Calculated properties

CdPbCl6 (R-3) by HSE -> formation energy -0.80 eV/atom
H8TiP2F6 (P-3m1) by SG4 (remark: doubtful: it includes the strain energy of another functional's geometry) -> formation energy -1.34 eV/atom